Simulation summary

The point defect Vac<sub>O</sub> in orthorhombic Y<sub>2</sub>Mo<sub>3</sub>O<sub>12</sub> in Pba2, #32 (4c site at fractional coordinates (0.01, 0.37, 0.43), growth optimized for forming this defect) was studied in r²SCAN with HSE06 band edges (remark: further charges may be stable), where its formation energy with Fermi level at valence band top (charge +2) equals -4.09 eV, its formation energy with Fermi level at valence band top (charge +1) equals -1.19 eV and its formation energy with Fermi level at valence band top (charge 0) equals 3.00 eV.